Computed values

Q: What does DFT-PBEsol give for wurtzite GaN [P63mc] (+2.4% uniaxial strain along [1-100])?
A: The energy relative to the unstrained cell is 5.723 meV/atom and the uniaxial stress, positive in tension is 6.833 GPa.

Q: What does DFT-PBEsol give for SrSnSe$_2$ [Cm, No. 8] (remark: doubtful: the gap is so narrow that the bands may be inverted)?
A: The hole mass (harmonic mean over directions) is 0.114 m_e.

Q: What does SCAN+rVV10 give for PdAuNiSn [P3m1] (on the lattice of InAuNiSn)?
A: The density of states within about 0.2 eV of the Fermi level is 0.485 states/eV per atom and the mean Fermi velocity is 4.837 10⁵ m/s.

Q: What does r2SCAN+rVV10 give for MoI$_3$ [C2/m, No. 12]?
A: The highest zone-centre vibration of the computed cell is 209.5 cm⁻¹ and the largest spin moment on one atom is 2.444 μB.